First-principles data

According to r2SCAN+rVV10, a neutral S atom on As's site in clean GaAs(001) with the c(4×4)β reconstruction (surface supercell of 1.28 nm²) (remark: this method missed its lab check; may include the trapping of the dopant's carrier) has a surface segregation energy relative to the eighth atomic layer (negative when favoured) of 0.16 eV, an energy of segregation from the 8th to the 4th atomic layer (negative when favoured) of -0.57 eV and an energy change on moving the substituent from the eighth atomic layer to the sixth (negative if favourable) of -0.13 eV.